First-principles data

A Fe atom occupying a Cu lattice site (Fe_Cu) (site 1 of 5) in monoclinic intermetallic Cu7Zn (space group P2/m) (1 in 28) was studied in r2SCAN (remark: doubtful: it includes the strain energy of another functional's geometry), where its substitution energy equals 0.70 eV.
Within PBEsol, the (010) surface of orthorhombic intermetallic WMo (space group Imma) (4.4 Å film) is found to have a DOS within ~0.2 eV of E_F of 1.064 states/eV per atom.
The (110) surface of zinc blende BP (14.4 Å film) was studied in revPBE, where its ionisation energy equals 5.43 eV.
Within rev-vdW-DF2, Ni2Cl3Br (space group C2/m) is found to have a hole eff. mass (directional harmonic avg.) of 1.038 m_0 and a largest atomic spin magnetic moment of 1.425 μ_B.
Within r2SCAN, a neutral W vacancy (V_W) in rhombohedral molybdenum tungsten nitride (MoW2N3) (space group R32) (24-atom cell) is found to have a DOS within ~0.4 eV of E_F of 0.422 states/eV per atom.
Within PBE+D3(BJ), a P atom occupying a S lattice site (P_S) (site 1 of 4) in hexagonal tantalum molybdenum sulfide (TaMo3S8) (space group P-6m2) (1 in 24) is found to have a substitution energy of 2.20 eV.
Si substituting for Ga in zinc-blende GaAs (space group F-43m) (1 in 16) was studied in PBEsol, where its unit-cell edge length a equals 5.669 Å, its average bond length at the dopant site (4 nearest neighbors) equals 2.407 Å and its relative change in volume per atom equals 0.373 %.
Within PBEsol, a Ga atom occupying a Pt lattice site (Ga_Pt) (site 1 of 2) in hexagonal intermetallic Mo3Mn3Pt2 (space group P-6m2) (25% Ga) is found to have a DOS within ~0.4 eV of E_F of 0.876 states/eV per atom, a spin polarisation of the electronic states near the Fermi level of -2.45 %, a net spin magnetisation per cell of 3.642 μ_B and a largest atomic spin magnetic moment of 1.403 μ_B.